With HSE06 on r2SCAN geometries, we obtain for an In atom (with a share of the trapped electrons; neighbours O at 2.10, 2.12 and 2.15 Å; nearest metal Ga at 3.12 Å; 1.69 Å from the defect) at an O vacancy (charge 0; the missing O was bonded to 3 In and 1 Ga; nearest metals In at 1.7 Å, In at 2.2 Å, Ga at 2.2 Å, In at 2.3 Å and Ga at 3.5 Å) in amorphous form of InGaZnO₄ (remark: such values missed their lab check, which had only other elements; a learned potential made the glass; it may ionize in a larger cell) an indium-115 quadrupolar coupling C_Q of 167 MHz and a quadrupole asymmetry parameter η of 0.45.